Computed values

Boltzmann equation in r2SCAN+rVV10 run on Cs2NaInSb2 (Ibam, #72), temperature: 300 finished: direction-averaged lattice thermal conductivity κL at room temperature from dispersion-corrected r2SCAN = 1.2 W m⁻¹ K⁻¹, 300 K lattice thermal conductivity (LTC) in the lowest-κ direction from r2SCAN Boltzmann transport calculations = 0.61 W m⁻¹ K⁻¹, κL,max/κL,min at room temperature (r2SCAN, BTE) = 2.78, average phonon linewidth-to-frequency ratio at room temperature from the Boltzmann transport equation with r2SCAN = 1.95 %, relative coherence contribution to the lattice thermal conductivity at room temperature (BTE, r2SCAN) = 5.42 %
the Boltzmann equation for a metal (on r2SCAN's electron-phonon coupling, with PBEsol's spin-orbit correction) run on Zr3C2Bi (P63/mmc), spin-orbit: if heavy finished: ρph(300 K) = 22.28 μΩ-cm, lowest principal value of ρe-ph at room temperature from r2SCAN with any correction for spin-orbit interaction = 16.29 μΩ-cm, resistivity anisotropy ρ_max/ρ_min (r2SCAN, with any spin-orbit correction) = 5.20, electron λ_mfp (300 K, r2SCAN, any SOC correction applied) = 7.2 nm, Drude relaxation time at room temperature (r2SCAN, with any spin-orbit correction) = 9.5 fs, r2SCAN resistivity of a square wire of width 8 nm at room temperature, including any spin-orbit correction = 25.7 μΩ-cm
the bands' velocities (r2SCAN, with PBEsol's spin-orbit correction) run on KTlSc3Te6 (C2, #5), spin-orbit: if heavy finished: plasma frequency (r2SCAN, with any SOC correction) = 1.83 eV
r2SCAN+rVV10 run on NaSbTe2 (Fd-3m) finished: net spin moment = 0.00 μB per atom
r2SCAN+rVV10 run on 3R-WS2 finished: volumetric mass density = 7.58 g cm⁻³, E_compound − E_competing phases = -915 meV/atom, cohesive energy Ec = 5.77 eV per atom; vs expt.: density = 7.73 g/cm³ (3R); WS2 (P63/mmc): cohesive energy = 5.78 eV per atom
DFT (r2SCAN) run on (001) ordered Ga0.5Al0.5F3 surface (C2/m, #12) finished: E_surf = 0.98 J m-2
DFT (r2SCAN) run on (111) Hg2Cd surface (Pnnm, #58) finished: vacuum work function = 4.07 eV
r2SCAN+U run on Nd2WO6 (P2_12_12_1, #19) finished: heat of formation = -3.20 eV per atom; vs expt.: Nd2WO6 (C2/c): formation enthalpy = -3.26 eV/atom